Computed values

1. a-InGaZnO₄, O atom (bonded to 2 Ga and 1 Zn; 3.37 Å from the defect) at an O vacancy holding one H (charge -1; as H on metal; the missing O was bonded to 1 In and 3 Zn; nearest metals Zn at 1.7 Å, Zn at 1.9 Å, Zn at 2.6 Å, In at 3.1 Å and Ga at 3.3 Å): LAK on r2SCAN geometries (remark: such values missed their lab check; a learned potential made the glass; metals trap two of the electrons, and in HSE06 such forms are almost never as stable as charge +1) quadrupole coupling C_Q of ¹⁷O 4.49 MHz